* orthorhombic Ru₂Si in No. 62: TASK (remark: not checked against measurements) ρ₀λ product along a (constant mean free path approximation) 15.9 ×10⁻¹⁶ Ω m², (ρ₀λ)_b, constant mean free path 9.15 ×10⁻¹⁶ Ω m², resistivity–mean free path product for transport along c, constant-λ approximation 13.9 ×10⁻¹⁶ Ω m², orientation-averaged ρ₀λ figure of merit in the constant-mean-free-path approximation 12.3 ×10⁻¹⁶ Ω m²
* B2 LuPd: HSE06 (remark: not checked against measurements) ρ₀λ product (constant mean free path approximation) 8.39 ×10⁻¹⁶ Ω m²
* Ti₂CdC MAX phase, after r2SCAN structural relaxation: PBEsol ρ₀λ product along a (constant mean free path approximation) 10.4 ×10⁻¹⁶ Ω m², resistivity–mean free path product for transport along c, constant-λ approximation 42.8 ×10⁻¹⁶ Ω m², ratio λ/⟨σ⟩ of mean free path to direction-averaged conductivity (constant λ) 13.9 ×10⁻¹⁶ Ω m²
* NiAs-type RhTe: r2SCAN+SOC (remark: not checked against measurements) ρ₀λ product along a (constant mean free path approximation) 12.7 ×10⁻¹⁶ Ω m², resistivity–mean free path product for transport along c, constant-λ approximation 8.63 ×10⁻¹⁶ Ω m², orientation-averaged ρ₀λ figure of merit in the constant-mean-free-path approximation 11.0 ×10⁻¹⁶ Ω m²
* L12 ZrRh₃ in No. 221: LAK (remark: not checked against measurements) ρ₀λ product (constant mean free path approximation) 7.41 ×10⁻¹⁶ Ω m²
* Al2Y in Fd-3m: r2SCAN+SOC (remark: not checked against measurements) ρ₀λ product (constant mean free path approximation) 17.5 ×10⁻¹⁶ Ω m²
* L12 ScRh₃: PBEsol (remark: not checked against measurements) ρ₀λ product (constant mean free path approximation) 7.09 ×10⁻¹⁶ Ω m²
* orthorhombic ZrRuP, crystal structure from r2SCAN, cell edges b, a, c in order of increasing length: PBEsol ρ₀λ product along a (constant mean free path approximation) 21.0 ×10⁻¹⁶ Ω m², (ρ₀λ)_b, constant mean free path 17.9 ×10⁻¹⁶ Ω m², resistivity–mean free path product for transport along c, constant-λ approximation 14.0 ×10⁻¹⁶ Ω m², ratio λ/⟨σ⟩ of mean free path to direction-averaged conductivity (constant λ) 17.1 ×10⁻¹⁶ Ω m²